Simulation summary

At the r2SCAN+rVV10 level, monoclinic N2TeSe2 in No. 12 shows a G-modulus of 7.9 GPa, an E of 20.0 GPa, a Poisson's coefficient ν of 0.27, a calculated density of 4.03 g/cc, an incompressibility K of 9.3 GPa and a universal anisotropy of 10. At the r2SCAN+U level, Fe3O2(PO4)2 in P21/c shows a G-modulus of 47.9 GPa, an E of 126 GPa, a Poisson's coefficient ν of 0.31, a calculated density of 3.76 g/cc, an incompressibility K of 106 GPa and a universal anisotropy of 1.1. According to r2SCAN+rVV10, KBi(C2O4)2·5H2O in Fdd2 has a G-modulus of 10.0 GPa, an E of 27.8 GPa, a Poisson's coefficient ν of 0.38, a calculated density of 2.87 g/cc, an incompressibility K of 38.7 GPa and a universal anisotropy of 4.4. At the r2SCAN+U+rVV10 level, triclinic C12H24Ca2CoN6O24 in No. 2 shows a G-modulus of 13.0 GPa, an E of 33.6 GPa, a Poisson's coefficient ν of 0.29, a calculated density of 1.98 g/cc, an incompressibility K of 24.9 GPa and a universal anisotropy of 2.4. At the r2SCAN level, tetragonal Rh4InSn6 in No. 121 shows a G-modulus of 45.7 GPa, an E of 121 GPa, a Poisson's coefficient ν of 0.32, a calculated density of 8.89 g/cc, an incompressibility K of 114 GPa and a universal anisotropy of 0.86. At the r2SCAN level, triclinic Ba9Nb2O(CN2)N8 in No. 2 shows a G-modulus of 26.0 GPa, an E of 68.2 GPa, a Poisson's coefficient ν of 0.31, a calculated density of 5.58 g/cc, an incompressibility K of 59.6 GPa and a universal anisotropy of 0.17. At the r2SCAN level, YRuRh2C in P4/mmm shows a G-modulus of 95.3 GPa, an E of 250 GPa, a Poisson's coefficient ν of 0.31, a calculated density of 9.51 g/cc, an incompressibility K of 218 GPa and a universal anisotropy of 0.43. According to r2SCAN, rhombohedral Ca3Cu7Al2 in No. 166 has a G-modulus of 30.5 GPa, an E of 81.3 GPa, a Poisson's coefficient ν of 0.33, a calculated density of 5.19 g/cc, an incompressibility K of 79.9 GPa and a universal anisotropy of 0.59.